Computed values

When an AbA CaC AcA-stacked MoSe₂/WSe₂/MoSe₂ heterotrilayer (bottom layer first) (stacking notation starts at the bottom, capitals mark anions, common in-plane lattice imposed on the layers) is calculated with LDA (remark: not checked against measurements; the LDA lacks long-range dispersion), the interlayer binding energy per unit area per interface is 13.12 meV/Å².

We ran r²SCAN+rVV10 on a 5-layer stack of MoS2 in AbA BcB CbC BcB CbC stacking (stacking sequence read from the bottom up, capital letters denote anions) (remark: not checked against measurements) and found that its interlayer binding energy per unit area per interface is 22.30 meV/Å², its dipole potential step (upper vacuum relative to lower vacuum) is -56.1 mV and its out-of-plane 2D polarization (positive upward) is -0.497 pC/m.

When a 5-layer stack of WSe2 in AbA BcB CaC BcB CbC stacking (stacking sequence read from the bottom up, capital letters denote anions) is calculated with r²SCAN+rVV10 (remark: not checked against measurements), the interlayer binding energy per unit area per interface is 22.05 meV/Å², the dipole potential step (upper vacuum relative to lower vacuum) is -48.0 mV and the out-of-plane 2D polarization (positive upward) is -0.425 pC/m.

We ran r²SCAN+rVV10 on a 5-layer stack of WS2 in AbA CaC AcA BaB AbA stacking (stacking sequence read from the bottom up, capital letters denote anions) (remark: not checked against measurements) and found that its interlayer binding energy per unit area per interface is 22.52 meV/Å², its dipole potential step (upper vacuum relative to lower vacuum) is 109.7 mV and its out-of-plane 2D polarization (positive upward) is 0.971 pC/m.

We ran optB86b-vdW on a bilayer of α-In2Se3-type Ga2S3 (fourfold side up) on α-In2Se3-type Ga2S3 (fourfold side down) sliding from AbBcA BcAaB to AbBcA CaBbC stacking (stacking sequence read from the bottom up, capital letters denote anions) (remark: not checked against measurements; sensitive to the choice of valence shells) and found that its interlayer binding energy (in AbBcA BcAaB stacking) is 20.56 meV/Å² and its peak interlayer shear stress (out of AbBcA BcAaB stacking) is 391 MPa.

We ran r²SCAN+rVV10 on a 5-layer stack of BN in Ab Ca Ac Cb Bc stacking (sites lettered from the bottom, anions in capitals) (remark: not checked against measurements) and found that its interlayer binding energy per unit area per interface is 21.44 meV/Å², its dipole potential step (upper vacuum relative to lower vacuum) is 4.7 mV and its out-of-plane 2D polarization (positive upward) is 0.042 pC/m.

When an antiparallel bilayer of PtS2 sliding from AbC AcB to AbC BaC stacking (sites lettered from the bottom, anions in capitals) is calculated with optB86b-vdW (remark: not checked against measurements; sensitive to the choice of valence shells), the Eb is 23.44 meV/Å², the interlayer sliding barrier is 24.70 meV per unit cell, the energy barrier per unit area for interlayer sliding is 2.271 meV/Å² and the critical shear stress for interlayer sliding is 565 MPa.

When 3-layer MoSe₂ with AbA CaC AcA stacking (stacking sequence read from the bottom up, capital letters denote anions) is calculated with LDA (remark: not checked against measurements; the LDA lacks long-range dispersion), the interlayer binding energy per unit area per interface is 13.30 meV/Å².